DFT results

Q: What does r²SCAN give for ZnGaPS (Pmm2)?
A: The formation enthalpy is -0.7 eV atom⁻¹.

Task: estimate the r²SCAN result for the (11-20) BaSeO3 surface (R3m).
Answer: IP 4.8 eV